First-principles data

rhombohedral Mg₂OsCu₃(011̄5) surface (space group R3̄m, No. 166) / DFT-r2SCAN / γ_surf: 1.61 J/m2